| Crystal | Symmetry | System | Method | Result |
|---|---|---|---|---|
| Sn3SiO8 | R-3 | -1% biaxial strain in the (0001) plane | MACE-MPA-0 (machine-learned potential) | ΔE vs. the undeformed cell 3.534 meV/atom; mean in-plane normal stress in the tension-positive convention -5.589 GPa |
| MnCoNi2 | Pmmm | -1% uniaxial strain along [100] | SevenNet-l3i5 (machine-learned potential) | ΔE vs. the undeformed cell 0.790 meV/atom; uniaxial stress (+ tensile, − compressive) -2.285 GPa |
| PtNiSi2 | Pmn21 | -3% uniaxial strain along [010] | CHGNet 0.3.0 (machine-learned potential) | ΔE vs. the undeformed cell 1.530 meV/atom; uniaxial stress (+ tensile, − compressive) -1.056 GPa |
| monoclinic Ni4GeSi3 | #6 | -0.75% uniaxial strain along [001] | MACE-MPA-0 (machine-learned potential) | ΔE vs. the undeformed cell 0.251 meV/atom; uniaxial stress (+ tensile, − compressive) -0.845 GPa |